crystal	space group	method	remark	formation energy per atom [eV atom⁻¹]
triclinic Nb3V3Mo6Si4	P1, no. 1	r²SCAN+D3(BJ)	-	-0.48
orthorhombic TiTaMo4	Cmmm, no. 65	r2SCAN meta-GGA	-	-0.18
monoclinic Ru2PN3	Pm, no. 6	OFR2	-	0.01
tetragonal Hf5N4	I4/m, no. 87	r²SCAN+D3(BJ)	doubtful: it includes the strain energy of another functional's geometry	-1.77